Simulation summary

PBE0-D3(BJ)//ωB97X-D3(BJ) gives the initial complex of HfF4 with Zn(C2H5)2 on the gas-phase ligand-exchange pathway to Hf(C2H5)F3 + Zn(C2H5)F (singlet) (remark: not checked against measurements) a ΔH(298 K) relative to separated reactants of -22.0 kJ mol⁻¹.
r²SCAN-D4//ωB97X-D3(BJ) gives the MoBr4···SiH3 pre-reaction complex for gas-phase abstraction leading to MoBr3 + SiH3Br (quartet) (remark: not checked against measurements) a ΔH(298 K) relative to separated reactants of -55.2 kJ mol⁻¹.
r²SCAN-D4//ωB97X-D3(BJ) gives an intermediate of the gas-phase ligand exchange WO2Cl2 + BH3 → WH(O)2Cl + BH2Cl (singlet, with both the old and the new bonds) (remark: not checked against measurements) a ΔH(298 K) relative to separated reactants of -51.0 kJ mol⁻¹.
PBE0-D3(BJ)//ωB97X-D3(BJ) (ωB97X-V for some structures) predicts that an intermediate of the gas-phase ligand exchange Ni(tmeda)Cl2 + BH3 → NiH(tmeda)Cl + BH2Cl (triplet, with both the old and the new bonds; tmeda: tetramethylethylenediamine) (remark: not checked against measurements) has a ΔH(298 K) relative to separated reactants of -96.9 kJ mol⁻¹.
PBE0-D3(BJ)//ωB97X-D3(BJ) gives the post-reactive complex for GeCl4 + Al(CH3)3 → GeCl3CH3 + Al(CH3)2Cl (ligand exchange, gas phase) (singlet) (remark: not checked against measurements) a ΔH(298 K) relative to separated reactants of -160.4 kJ mol⁻¹.
r²SCAN-D4//ωB97X-D3(BJ) predicts that the reactant complex of the gas-phase reaction Mo(cyclo[CH2CHCHCHCHCHCH])(CO)2 + Si(NH2)4 → MoH(cyclo[CH2CHCHCHCHCHCH])(NHSi(NH2)3)(CO)2 (singlet; second reactant: a molecular model of an amino group; surface modeled: silicon nitride) (remark: not checked against measurements) has a ΔH(298 K) relative to separated reactants of -132.2 kJ mol⁻¹.
r²SCAN-D4//ωB97X-D3(BJ) gives the post-reactive complex for SiBr4 + AlH(CH3)2 → SiHBr3 + Al(CH3)2Br (ligand exchange, gas phase) (singlet) (remark: not checked against measurements) a ΔH(298 K) relative to separated reactants of -119.1 kJ mol⁻¹.
PW6B95-D3(BJ)//ωB97X-D3(BJ) predicts that the reactant complex of the gas-phase abstraction Ir(MeCp)(chd) + OH → Ir(cyclo[CH2CHCHCHCHCH])(MeCp) + H2O (doublet; chd: 1,3-cyclohexadiene) (remark: not checked against measurements) has a ΔH(298 K) relative to separated reactants of -127.2 kJ mol⁻¹.